Calculated properties

o-Hf0.5Zr0.5O2 (Pca2_1) anion-doped with Se on 3.12% of the anion sublattice, zero external stress, single Hf16Zr16O62Se2 SQS cell, concerted ferroelectric switching by O migration across the cation layers via Pbcm | r²SCAN (remark: the same calculation in r2SCAN+rVV10 missed its lab check; real films switch at far lower fields) | intrinsic coercive field from the maximum slope of the switching path, forward: 12.2 MV/cm | intrinsic switching field from the maximum slope of the energy path, backward: 12.3 MV/cm
O vacancy with added NH near the interface of amorphous Al2O3 on ZnO(11-20), 0.5 Å deep in a-Al2O3, measured from interface 1 | HSE06 (remark: one site in one model; the passivant doesn't stay bonded at the defect; this method missed its lab check) | isotropic part of the 14N hyperfine tensor at the atom with the largest spin, charge state +1: 25.6 MHz
the reactant complex of the gas-phase abstraction Ir(Me-amd)(CO)2 + NH2 → Ir(CH3NC(CH3)NCH2)(CO)2 + NH3, doublet; Me-amd: N,N'-dimethylacetamidinate | ωB97X-D3(BJ) | C–H distance (bond broken in the reaction): 1.10 angstrom | C-H Mayer bond order (bond broken by the reaction): 0.95 | N-H bond distance (bond that forms during the reaction): 3.19 angstrom | MBO of the N–H bond that forms in the reaction: 0.00
Al3Hf in I4/mmm, free-standing 0.66 nm thick (001) film, D022 structure, 3 atomic layers, both faces Al-terminated, 300 K, current along [010] | r²SCAN (remark: not checked against measurements) | ballistic-limit G/W: 5.02 G₀/nm | area-specific ballistic conductance G_bal/A: 0.586 ×10¹⁵ S/m² | ballistic conductance per unit area relative to bulk: 1.12 | σ/σ_bulk (same constant τ): 0.913
amorphous Ga-Zn-O with Ga:Zn = 1:2, Zn atom (neighbours O at 1.87, 1.98, 1.99 and 2.22 Å; nearest metal Zn at 2.72 Å; 3.55 Å from the defect) at interstitial H (charge +1; as a hydroxyl; nearest metals Zn at 2.4 Å, Zn at 2.5 Å, Zn at 2.6 Å, Zn at 3.2 Å and Zn at 3.2 Å) | r²SCAN (remark: not checked against measurements; a learned potential made the glass; without the cell's charged background, about 0.2 eV higher per unit of positive charge; with the core hole its sign may differ) | initial-state zinc 1s core-electron binding energy minus its mean value in the film without defects: 0.60 eV | Zn 1s BE shift (initial state only, same atom, defective minus pristine): 0.40 eV
reaction NiCp(NO)(g) + 11/2 O2(g) → Ni(s) + 5 CO2(g) + 3/2 H2(g) + NO(g) + H2O(g) | RPBE//rev-vdW-DF2 (remark: this method missed its lab check, putting depositions too far uphill) | ZPE-uncorrected reaction energy (electronic energies only): -21.37 eV | Gibbs reaction energy at 200 °C, all gases at 1 bar each: -22.61 eV | Gibbs reaction energy at 300 °C, all gases at 1 bar each: -22.84 eV | Gibbs reaction energy at 400 °C, all gases at 1 bar each: -23.07 eV
N2O* → N2* + O* on Ru(0001) precovered with 0.6 cymene nm⁻², 1.59 nm² cell, cymene: p-cymene | optB88-vdW//rev-vdW-DF2 (remark: the same calculation in rev-vdW-DF2 missed its lab check on clean surfaces' barriers; the clean surface's value is doubtful; the clean surface's cell may differ in width) | change in apparent activation energy relative to the clean surface, both measured from the gas phase: -0.05 eV
hydroxylated monoclinic ZrO2(-111), with 2.3 terminal OH, 2.3 bridging OH and 2.3 H2O per nm², reaction O-H* + InMe3 → O-InMe2* + CH4 (first ligand exchange), 1.33 nm² cell | ωB97M-V//r²SCAN+rVV10 (remark: r2SCAN+rVV10 missed its lab check on barriers) | relative energy of the transition state (zero = separated reactants): -0.35 eV | energy barrier of the reverse surface reaction, from adsorbed products: 2.09 eV
unmodified aluminum (111), ordered monolayer of the phosphonic acid C6H2F5O3P (R-PO(OH)2 → RPO3H* + ½ H2, R = pentafluorophenyl), Γ = 2.9 molecules nm⁻², 1/cell | optB88-vdW on rev-vdW-DF2 geometries (remark: not checked against measurements; noisy by about 0.05 eV) | φ (uncoated substrate): 4.20 eV
gallium nitride in F-43m, No. 216, cleavage along the (110) plane, cleaved between atomic layers 1.59 Å apart, each surface terminated by both Ga and N | r²SCAN (remark: not checked against measurements) | ideal work of separation to form two surfaces relaxed with (1×1) periodicity: 4.02 J m-2 | unrelaxed cleavage energy (total for both faces): 5.10 J m-2 | critical cleavage stress σ_c for rigid separation: 38.8 GPa | opening displacement at peak traction: 0.52 angstrom | unrelaxed cleavage energy per broken bond: 2.28 eV
amorphous In-Zn-O with In:Zn = 2:1, O atom (neighbours In at 2.07 Å (which has 5 O), In at 2.08 Å (6 O), In at 2.14 Å (6 O), Zn at 2.20 Å (5 O)), defect-free, melt-quenched sample 8, broadened by 1 eV, energy scale aligned to the experimental peak of ZnO | r²SCAN with a full core hole (remark: such values missed their lab check; a learned potential made the glass) | X-ray absorption onset E_onset at the O K edge (0.25 Mb criterion): 531.65 eV | centre of gravity of the oxygen K-edge X-ray absorption spectrum over 528–548 eV: 538.44 eV | E_peak (O K-edge XAS, peak 1 of 3): 533.1 eV | energy of the 2nd of 3 maxima in the oxygen K-edge X-ray absorption spectrum: 537.3 eV | O K-edge XANES peak position (peak 3 of 3): 539.4 eV
disilicon dinitride oxide in Cmc2_1, No. 36, interstitial cobalt diffusion, path: the lowest for long-range travel along one line, charge +1 | r²SCAN (remark: a rival form or path lies close; not checked against measurements) | volume of migration, defined as +∂E_m/∂p: 6.8 Å3